Simulation summary

Q: What does MACE-MPA-0 (machine-learned potential) give for BaIn2Ir4Sn4 (#121)?
A: The elastic tensor component C44 is 53.23 GPa, the Poisson's ratio (Hill) is 0.303, the vL (polycrystal) is 4.059 km s⁻¹, the transverse sound velocity vt of the polycrystalline aggregate is 2.159 km s⁻¹ and the elastic-constant Debye temperature TD is 253.8 K.

Task: estimate the PET-OMAD-S (machine-learned potential) result for MgBeSi2P4 (#82).
Answer: elastic tensor component C44 56.43 GPa, highest zone-center phonon frequency of the computed cell 534.4 cm^-1, Poisson's ratio (Hill) 0.279, vL (polycrystal) 7.731 km s⁻¹, transverse sound velocity vt of the polycrystalline aggregate 4.277 km s⁻¹ and elastic-constant Debye temperature TD 535.7 K

Task: estimate the PET-OMat-S (machine-learned potential) result for Cs2PtHgBr6 (#139).
Answer: elastic tensor component C44 1.07 GPa, Poisson's ratio (Hill) 0.373, vL (polycrystal) 1.724 km s⁻¹, transverse sound velocity vt of the polycrystalline aggregate 0.775 km s⁻¹ and elastic-constant Debye temperature TD 77.95 K

Q: What does SevenNet-l3i5+D3(BJ) (machine-learned potential) give for RbNa2Au3Sb2 (#166)?
A: The elastic tensor component C44 is 16.65 GPa, the highest zone-center phonon frequency of the computed cell is 196.1 cm^-1, the Poisson's ratio (Hill) is 0.339, the vL (polycrystal) is 2.413 km s⁻¹, the transverse sound velocity vt of the polycrystalline aggregate is 1.192 km s⁻¹ and the elastic-constant Debye temperature TD is 133.9 K.